Computed values

* 4H-SiC in P63mc, Au on Si's site, 4H polytype, hexagonal (h) Si site, neutral, 3 unpaired electrons, 1e20 defects/cm³, averaged over directions: r²SCAN + T-matrix and Boltzmann transport (remark: this method missed its lab check; leaves out scattering by the defect's spin or reorientation) loss of lattice thermal conductivity (LTC) at 300 K 68 %, increase in thermal resistivity at 300 K 4.9 m K/kW